formula & space group & system & functional & remark & Voronoi spin population of the atom [electrons] \\
\hline
diamond cubic Si & Fd-3m & Ge on Si's site next to a vacancy of Si, charge +1, spin 1/2, about Cs symmetry, nucleus: Ge with 3 Si at 2.40 to 2.44 Å, part of the defect, 3.78 Å from the atom with the most spin & DD-PBE0 on HSE06 geometries & sensitive to the k-mesh & 0.056 \\